Calculated properties

[MACE-MPA-0 (machine-learned potential)] tetragonal Fe₂GaSi (P4/mmm) (remark: without LO-TO splitting): maximum zone-center phonon frequency (no LO-TO splitting) = 293 cm^-1
[rVV10] RhC4N2H4Br2 (Cmmm) (remark: without LO-TO splitting): maximum zone-center phonon frequency (no LO-TO splitting) = 3178 cm^-1
[rVV10] triclinic C₁₆H₁₂N₂O₈PtS₄ (P1̄), pressurized to 8 GPa (remark: without LO-TO splitting): maximum zone-center phonon frequency (no LO-TO splitting) = 3213 cm^-1
[DFT (r2SCAN)] tetragonal ScPt₂Ga (P4/mmm) (remark: without LO-TO splitting): maximum zone-center phonon frequency (no LO-TO splitting) = 301 cm^-1